First-principles data

SiH2SiH2 adsorbed on Si-terminated NiSi2(111) was studied in r2SCAN+rVV10//rev-vdW-DF2 (remark: the same calculation in rev-vdW-DF2 missed its lab check), where its reaction energy of formation from gaseous SiH4 and gaseous H2 equals -1.16 eV.

the reaction Co(acac)2(g) + SiHCl3(g) → CoSi(s) + 2/3 CH2CCHCCH(g) + 4/3 C2H4(g) + 4 CO(g) + 2 H2(g) + 3 HCl(g) (acac: acetylacetonate) was studied in optB88-vdW//rev-vdW-DF2 (remark: this method missed its lab check, putting depositions too far uphill), where its ΔE_elec of reaction equals 10.16 eV, its Gibbs free energy of reaction at 200 °C and 1 bar partial pressure of each gas equals 2.65 eV, its Gibbs free energy of reaction at 300 °C and 1 bar partial pressure of each gas equals 1.31 eV and its Gibbs free energy of reaction at 400 °C and 1 bar partial pressure of each gas equals -0.03 eV.

An ordered monolayer of the phosphonic acid C4H11O3P (R-PO(OH)2 → RPO3* + H2, R = butyl) on bare W(110) was studied in optB88-vdW on rev-vdW-DF2 geometries (remark: this kind of calculation missed its lab check), where its optimal packing density among 3.54, 4.04 and 4.72 (lowest energy per molecule) equals 4.72 molecules/nm².

Interstitial C next to interstitial O in diamond cubic Si (space group Fd-3m) (in its lowest form at each charge) was studied in r2SCAN, where its lowest principal value of the force dipole tensor at defect charge q = +1, Fermi level at the top of the valence band (positive when it dilates the crystal) equals -0.3 eV, its elastic dipole tensor, middle principal component, q = +1, E_F at VBM, positive if the defect expands the lattice equals 7.5 eV and its largest eigenvalue of the defect force-dipole tensor at charge +1, with the Fermi level at the valence band edge (positive when the defect expands the lattice) equals 22.8 eV.

Within HSE06 on r2SCAN geometries, a Zn atom (bonded to 5 O; 3.26 Å from the defect) at an O vacancy holding one H (charge +1; as H on metal; the missing O was bonded to 2 Ga and 2 Zn; nearest metals Ga at 1.8 Å, Ga at 1.9 Å, Zn at 2.6 Å, Zn at 3.3 Å and Zn at 3.6 Å) in amorphous InGaZnO4 of low density (5.24 g/cm³) (remark: such values missed their lab check; a learned potential made the glass) is found to have a ⁶⁷Zn quadrupole coupling C_Q (eQV_zz/h) of 9.6 MHz.

The reaction SiH4(g) → SiH3* + H* (dissociative adsorption; SiH3 goes to the Ge atom and H to the Ga atom) at the two atoms of one dimer (bare Ge and bare Ga) on clean Ge(001)-2×1 (2.56 nm² cell) was studied in rev-vdW-DF2//r2SCAN+rVV10 (remark: not checked against measurements), where its binding energy before reaction (negative if bound) equals -0.25 eV and its energy change on going from the separated reactants to the product equals -0.71 eV.

O-vacancy defect near the interface of an amorphous HfO2 film on amorphous InGaZn4O7 (2.7 Å from interface 1 in a-InGaZn4O7, coordinated by 1 Ga and 3 Zn) was studied in TASK (remark: one site in one model; includes a wider rearrangement of the stack; not converged with the cell's size; a lower structure may be missing; the same calculation in HSE06 missed its lab check), where its effective electron correlation energy, U_eff, of the defect in charge state +1 equals -1.69 eV.

Within transition-state theory on ωB97M(2)//PBE0-D3(BJ), the gas-phase reaction TaF4(NEt2) → TaF4(NHEt) + C2H4 (remark: not checked against measurements) is found to have a log10 of the HPL rate constant k∞ in s⁻¹ at 200 °C of -18.2, a log10 of the HPL rate constant k∞ in s⁻¹ at 300 °C of -12.6 and a log10 of the HPL rate constant k∞ in s⁻¹ at 400 °C of -8.6.

the dissociative attachment process e + SOBr2 → O + SBr2⁻ in the gas phase was studied in ωB97M-V//ωB97X-D3(BJ) (remark: not checked against measurements), where its thermodynamic threshold (T = 0 K) equals 2.00 eV.

A C atom (bonded to 3 H and N; one of 4 alike) of gaseous tetrakis(ethylmethylamido)hafnium (Hf(NEtMe)4) (isolated gas-phase molecule) was studied in PBEsol ΔSCF on r2SCAN+rVV10 geometries (remark: its lab check passed, but lacked some of these elements), where its C 1s XPS binding energy on the vacuum scale with single-line experimental calibration equals 290.71 eV and its E_B(C 1s) − E_B(C 1s of C bonded to 4 H in gas-phase CH4) equals -0.13 eV.

an interstitial proton attached to O at the 180° domain wall lying in the (010) plane of the polar o-phase (Pca2₁) of ZrO2 (tetragonal mode preserved across the wall, polar layers in registry, charge state +1, defect at (0.25, 0.75, 0.25) in the nonpolar parent cell, 3-fold coordinated O site, one defect per 54 Å² of wall, wall motion with O remaining inside its cation tetrahedron) was studied in LDA on r2SCAN+rVV10 geometries (remark: not checked against measurements), where its barrier to domain-wall motion in the defect-free reference, same wall area equals 0.174 eV.

Within LDA + Kubo-Greenwood on PBEsol geometries, a random distribution of copper vacancies in CuAl2 (space group I4/mcm) (mean over directions with stationary atoms, defect-to-lattice-site ratio 11.9:100, or 36% of the copper positions) (remark: not checked against measurements; a cell changed shape, which a film might not allow) is found to have an electrical resistivity in the T → 0 limit of 13.7 μΩ-cm and a ρ_res/c (c = defect concentration) of 1.2 μΩ cm per % of sites.